Calculated properties

formula, system, theory, remark, average surface M–O_2c bond length [Å], Bader partial charge averaged over surface oxygen atoms bridging 2 cations [e], average surface M–O_3c bond length [Å], Bader partial charge averaged over surface oxygen atoms bridging 3 cations [e]
unsupported 8-cation-layer HfO2 (111) slab cleaved from the centrosymmetric orthorhombic Pbcn phase, "bare slab, Miller indices for a 4.9 × 5.7 × 5.2 Å cell", r²SCAN+rVV10, not checked against measurements, 1.98, -1.26, 2.12, -1.35